Computed values

Hf2CN [R-3m], neutral C on the N site (C_N), cell size N_atoms = 28; r2SCAN; average DOS within approximately ±0.4 eV of the Fermi level: 0.208 states/eV per atom
B2 RuSc, Zr replacing Sc (Zr_Sc), 25% Zr doping; rSCAN; average DOS within approximately ±0.4 eV of the Fermi level: 0.611 states/eV per atom
Ti3CN2 [P-3m1], Hf substituting for Ti (next to 3 C and 3 N), 1 in 12; LDA; average DOS within approximately ±0.4 eV of the Fermi level: 0.362 states/eV per atom
NiAl2 [I4/mmm], neutral C interstitial, 27-atom cell; LDA; average DOS within approximately ±0.4 eV of the Fermi level: 0.334 states/eV per atom
Ti3ZrN4 [Pm-3m], neutral Zr vacancy (V_Zr), cell size N_atoms = 32; WC; average DOS within approximately ±0.4 eV of the Fermi level: 0.394 states/eV per atom
Ni4Pd3Ge4Si [Fmm2], Co replacing Pd (Co_Pd) (site 1 of 2), substituted fraction x = 1/6; LDA (remark: doubtful: the average over energy may be far from the value at the Fermi level itself, and can even change the other way); average DOS within approximately ±0.4 eV of the Fermi level: 0.515 states/eV per atom
W2Nb2S5Se3 [P3m1], neutral S on the W site (S_W) (next to 3 S and 3 Se), cell size N_atoms = 36; PBE+D3(BJ) (remark: doubtful); average DOS within approximately ±0.4 eV of the Fermi level: 0.470 states/eV per atom
C15 NbCr2 [Fd-3m], neutral Cr-on-Nb antisite, 24-atom cell; LDA; average DOS within approximately ±0.4 eV of the Fermi level: 1.118 states/eV per atom; near-E_F spin polarization: 11.30 %; total spin magnetic moment of the cell: 3.398 μB; maximum site-projected spin moment: 1.947 μB
Sn7Si [P-43m], P replacing Si (P_Si), substituted fraction x = 1/4; PBEsol+D3(BJ); average DOS within approximately ±0.4 eV of the Fermi level: 0.137 states/eV per atom
Ba2Ag2PBi [P-6m2], Cs replacing Ba (Cs_Ba), 25% Cs doping; LDA; average DOS within approximately ±0.4 eV of the Fermi level: 0.212 states/eV per atom
InGaP2 [C2/m], Se replacing P (Se_P), substituted fraction x = 1/18; PBE; average DOS within approximately ±0.4 eV of the Fermi level: 0.433 states/eV per atom
Li2Si [R-3m]; RPBE; average DOS within approximately ±0.4 eV of the Fermi level: 0.201 states/eV per atom
AlBNSb [P3m1]; r2SCAN; average DOS within approximately ±0.4 eV of the Fermi level: 0.077 states/eV per atom
MoW3Si8 [P2/m], neutral W vacancy (V_W) (site 2 of 2), cell size N_atoms = 24; AM05; average DOS within approximately ±0.4 eV of the Fermi level: 0.108 states/eV per atom
Nb6TaC7 [R-3m], Bi replacing Nb (Bi_Nb) (site 1 of 3), 5.56% Bi doping; r2SCAN; average DOS within approximately ±0.4 eV of the Fermi level: 0.324 states/eV per atom
Al4Sr [I4/mmm], neutral Sr vacancy (V_Sr), cell size N_atoms = 25; WC; average DOS within approximately ±0.4 eV of the Fermi level: 0.289 states/eV per atom
FeMoP [Pnma]; PBEsol; average DOS within approximately ±0.4 eV of the Fermi level: 0.815 states/eV per atom
Co3Al [Pm-3m]; PBEsol; average DOS within approximately ±0.4 eV of the Fermi level: 1.478 states/eV per atom; near-E_F spin polarization: -66.58 %; G_H: 52.50 GPa; E_VRH: 145.4 GPa; maximum site-projected spin moment: 1.308 μB; mixing energy relative to Al and Co in the Fm-3m structure: -188.3 meV per atom
SnGe2 [P3m1], Si replacing Ge (Si_Ge) (next to 4 Sn), substituted fraction x = 1/16; r2SCAN; average DOS within approximately ±0.4 eV of the Fermi level: 0.053 states/eV per atom
TiZrNbN3 [Fmm2]; r2SCAN; average DOS within approximately ±0.4 eV of the Fermi level: 0.399 states/eV per atom
PdTiZr2Si4 [Pm]; PBE; average DOS within approximately ±0.4 eV of the Fermi level: 0.550 states/eV per atom
Fe2Sc [Fd-3m], Zr replacing Sc (Zr_Sc), substituted fraction x = 1/8; PBE; average DOS within approximately ±0.4 eV of the Fermi level: 0.801 states/eV per atom; total spin magnetic moment of the cell: 22.83 μB; maximum site-projected spin moment: 1.796 μB
Cr3Si-type Nb3Si, neutral Si vacancy (V_Si), cell size N_atoms = 32; PBE; average DOS within approximately ±0.4 eV of the Fermi level: 1.108 states/eV per atom
HgFeAl4S8 [F-43m]; LDA; average DOS within approximately ±0.4 eV of the Fermi level: 0.216 states/eV per atom; near-E_F spin polarization: -99.35 %; maximum site-projected spin moment: 3.436 μB